First-principles data

clinopyroxene MgGeO3 (C2/c) by DFT (PBEsol) → shortest distance between two atoms 1.731 Å
ordered Li$_2$S$_{0.5}$Se$_{0.5}$(11$\bar{2}$0) slab (R$\bar{3}$m), d$_{slab}$ = 10.4 Å by revTPSS → electron affinity 1.96 eV
Hf2ZrTi2N5 (I4/mmm), (110) surface, 6.6 Å film by PW91 (remark: doubtful: it includes the strain energy of another functional's geometry) → surface energy 1.37 J/m²
InGa$_2$N$_3$ (P3m1), point defect Pb$_{\mathrm{In}}$ (site 1 of 2), on 1 of 6 sublattice sites by r2SCAN meta-GGA → substitution energy 2.45 eV
VNbS$_4$(0 1 0) slab (Cmmm), d$_{slab}$ = 8.3 Å by PET-OMAD-S (machine-learned potential) → surface energy 0.37 J/m²
BiSb$_3$S$_2$Te$_4$ (P1) by mBJ → theoretical widest gap near the Fermi level 0.381 eV, theoretical gap between filled and empty levels 0.381 eV
In2S3 (R-3c) by DFT (PBE) → elastic constant C44 17.59 GPa, Poisson's ratio (Hill average) 0.355, longitudinal speed of sound in a polycrystal 4.630 km/s, transverse speed of sound in a polycrystal 2.193 km/s, elastic Debye temperature 258.6 K
rock-salt NaI by DFT (PBEsol) → lattice constant a 6.393 Å; vs expt.: a = 6.46 Å (rock-salt (B1), 298 K)
TiCoSi(0 0 1) slab (Pnma), d$_{slab}$ = 3.4 Å by DFT (PBE) → work function 3.90 eV
TiMo$_2$TaS$_8$ (Pmm2), point defect As$_{\mathrm{S}}$ (next to 1 Mo and 2 Ti), on 1 of 32 sublattice sites by rev-vdW-DF2 (remark: doubtful: it includes the strain energy of another functional's geometry) → substitution energy 2.14 eV
Cd$_3$S$_2$Te (P3m1), point defect V$_{\mathrm{Cd}}^{×}$ (next to 1 S and 3 Te), -3% biaxial strain in the (0001) plane of the ordered structure, 24-atom supercell by DFT-LDA → mean outward shift of the defect site's first shell of neighbours -0.369 Å, largest shift of a host atom 0.411 Å
WGe(0 0 1) slab (P2$_1$3), d$_{slab}$ = 12.5 Å by DFT (PBE) → density of states within about 0.2 eV of the Fermi level 0.589 states/eV per atom